transition-state theory on ωB97M-V//r2SCAN+rVV10 predicts that the reaction Hf-N-H* + AlCl3 → Hf-N-AlCl2* + HCl (next cycle's ligand exchange; following N-H* + HfCl4 → N-HfCl3* + HCl and then N-HfCl3* + NH3 → N-HfCl2(NH2)* + HCl and then N-HfCl2(NH2)* + NH3 → N-HfCl(NH2)2* + HCl and then N-HfCl(NH2)2* + NH3 → N-Hf(NH2)3* + HCl; the grafted Hf is bonded to one N and two NH2 of the surface) on β-Si₃N₄(0001) terminated with 6.0 NH₂ and 6.0 NH groups per nm² (A = 1.50 nm² per surface cell) (remark: r2SCAN+rVV10 missed its lab check on barriers; the products lie above the transition state; the saddle may be that of another motion) has a log10 k (s⁻¹) for barrier crossing from the adsorbed state, 100 °C of -3.0, a log10 k (s⁻¹) for barrier crossing from the adsorbed state, 200 °C of 0.5, a log10 k (s⁻¹) for barrier crossing from the adsorbed state, 300 °C of 2.8 and a log10 k (s⁻¹) for barrier crossing from the adsorbed state, 400 °C of 4.3.
HSE06 on r2SCAN geometries predicts that an O atom (bonded to 3 In and 1 Zn; 3.05 Å from the defect) at an O vacancy holding two H (charge +2; as one H on metal and a hydroxyl; the missing O was bonded to 1 In and 3 Zn; nearest metals Zn at 2.0 Å, Zn at 2.3 Å, Zn at 2.4 Å, In at 2.4 Å and Zn at 3.2 Å) in amorphous indium-zinc oxide (1:3 In:Zn) (remark: such values missed their lab check; a learned potential made the glass) has a C_Q(¹⁷O) of 3.07 MHz.
HSE06 gives a pair made of a silicon substitutional on gallium and a vacancy on the indium sublattice in monoclinic indium gallium zinc oxide [#10] (Ga and Zn ordered in rows, charge -1, spin 1/2, on the In site with 6 O at a mean 2.19 Å, about C1 symmetry, nucleus: O with 1 Zn at 2.02 Å and 2 In at 2.24 Å, with the most spin) an a_iso(¹⁷O) of -50.4 MHz, a ¹⁷O anisotropic hfi parameter (A∥ − a)/2 of -133 MHz, a ¹⁷O NQCC of -14.5 MHz, an asymmetry of the EFG tensor of 0.05, an integrated spin magnetization in the atom's Voronoi volume of 0.927 electrons and a PAW-sphere s spin population of the atom of 0.013 electrons.
rev-vdW-DF2//r2SCAN+rVV10 predicts that the reaction [C4H9S]* + MoCl5 → Cl* + [C4H9S]MoCl4 at a full inhibitor layer of butanethiol (bound by BuSH + OH* → C4H9S* + H2O; 3.3 per nm²) on a-HfO₂ (6.7 OH/nm²) (A = 1.19 nm² per cell) (remark: not checked against measurements; an unconfirmed saddle; one patch of a glass that a learned potential made) has a transition-state level, with the zero of energy at the separated reactants of -1.00 eV and an activation barrier from the adsorbed state of 0.40 eV.
rev-vdW-DF2//r2SCAN+rVV10 predicts that the reaction AlMe3 → AlMe2* + Me* (AlMe3 = trimethylaluminium) at a full inhibitor layer of bis(dimethylamino)dimethylsilane (bound by SiMe2(NMe2)2 → SiC6H17N2* + ½ H2; 1.9 per nm²) on bare Ru(0001) surface (A = 1.57 nm² per cell) (remark: not checked against measurements; the inhibitors move aside, over an unknown barrier) has an E(adsorbed products) − E(separated reactants) of -0.76 eV.
DD-r2SCAN predicts that a pair made of a scandium substitutional on gallium and a vacancy on the gallium sublattice in wurtzite gallium(III) nitride [#186] (spin magnetic moments of 2 and 1 μB in charge states -1 and -2, respectively) has a (-/2-) defect level above the top of the valence band of 2.10 eV and a (-/2-) defect level below the bottom of the conduction band of 1.59 eV.
r2SCAN+rVV10 predicts that a C atom (in C6H14NSi; bonded to 3 H and Si; one of 2 alike) of the adsorbed product of the step O-H* + SiMe3(NC4H8) → O-SiMe2(NC4H8)* + CH4 on amorphous SiO2 with 4.1 OH per nm² (coverage 0.69 per nm²) (remark: one small patch, and a learned potential made the glass; the surface is metastable, as it has a lower form; the product may have lower forms) has a C-H bond distance of 1.09 Å, a C-Si bond distance of 1.85 Å and a perpendicular height above the outermost heavy atom of the adsorbate-free substrate of 1.9 Å.
scalar-relativistic r2SCAN gives an isolated pair of neutral Xe and Cs atoms (lowest electronic state found) an energy of the HOMO with the atoms 3.75 Å apart of -2.18 eV and an energy of the HOMO with the atoms 4 Å apart of -2.20 eV.
r2SCAN+rVV10//rev-vdW-DF2 predicts that BH₂OC(CH₃)(CHC(CH₃)(O)) adsorbed on the Mo(110) surface (remark: the same calculation in rev-vdW-DF2 missed its lab check on binding energies) has a G_ads (harmonic), 10 Pa, 200 °C of -2.43 eV, a G_ads (harmonic), 10 Pa, 300 °C of -2.10 eV and a G_ads (harmonic), 10 Pa, 400 °C of -1.78 eV.
B2GP-PLYP-D3(BJ)//ωB97X-D3(BJ) predicts that gaseous NCO (name: the neutral radical of the isocyanato ligand) has an adiabatic ionisation energy of 11.71 eV and an adiabatic EA of 3.60 eV.
B2GP-PLYP-D3(BJ)//ωB97X-D3(BJ) gives the gas-phase dissociative electron attachment e⁻ + PdCp(OH) → Pd(OH)⁻ + Cp (remark: not checked against measurements; a ground state's spin is unsure) a thermochemical threshold at 0 K of 0.84 eV.
PBE0-D3(BJ)/SMD//B3LYP-D4 gives the aqueous etch step in which H₃PO₄ cleaves the Si-O bond of Si(OH)₂-O in the ring cluster Si(OH)₂O(SiH₂O) used to model strained SiO₂ (3 additional explicit H₂O, etchant at 1 mol L⁻¹, associative reaction path) (remark: this method missed its lab check) an activation free energy at 25 °C (largest rise from the reactants or any earlier minimum) of 27.2 kJ mol⁻¹ and a log10 of the Eyring rate constant per bond (s⁻¹) at 25 °C and 1 M etchant of 8.0.
transition-state theory with Eckart tunneling on ωB97M-V//ωB97X-D3(BJ) gives RuO₄ + HCHO → RuO₂(HCOO)(OH) (addition, gas phase) (remark: not checked against measurements; spin-contaminated; part of the path wasn't followed, so the barrier may be higher; may be far slower at low pressure) a log10(k_∞/cm³ molecule⁻¹ s⁻¹) at 100 °C of -19.8, a log10(k_∞/cm³ molecule⁻¹ s⁻¹) at 200 °C of -18.3, a log10(k_∞/cm³ molecule⁻¹ s⁻¹) at 300 °C of -17.2 and a log10(k_∞/cm³ molecule⁻¹ s⁻¹) at 400 °C of -16.5.
HSE06-D3(BJ)//r2SCAN+rVV10 predicts that the reaction CH3* + H* → CH4(g) (recombinative desorption) at two neighbouring rebonded atoms at a step's foot (Si-CH3 and Si-H) on otherwise clean Si(001)-2×1 with rebonded SB steps (4.73 nm² cell) (remark: r2SCAN+rVV10 missed its lab check on barriers; its electronic state is in doubt; other bonds change too; the steps were kept buckled, though a level form with spins is lower in some methods) has a backward barrier from the adsorbed products of 1.09 eV.
transition-state theory on r2SCAN+rVV10 gives the reaction [C3H7O]* + HfCl4 → Cl* + [C3H7O]HfCl3 at a full inhibitor layer of isopropanol (bound by iPrOH → C3H7O* + ½ H2; 4.0 per nm²) on bare W(110) surface (1.48 nm² surface unit cell, gas-phase pressure of 10 Pa) (remark: not checked against measurements; a higher saddle may lie on the way; an unconfirmed saddle; with estimated vibrations) a log10(A / s⁻¹) for the reaction from the adsorbed state at 250 °C of 11.8 and a log10 of the surface reaction rate constant relative to the adsorbed state, k in s⁻¹, T = 250 °C of -0.4.
r2SCAN predicts that non-polar orthorhombic (Pbcn) HfO2 with In on 3.12% of the cation sites and Ta on 3.12% of the cation sites (stress-free, one quasi-random Hf30InTaO64 cell) (remark: not checked against measurements) has a min(a_pc, b_pc, c_pc) of 4.901 Å, a median of the three pseudocubic lattice parameters of 5.221 Å and a largest of the three pseudocubic cell lengths of 5.742 Å.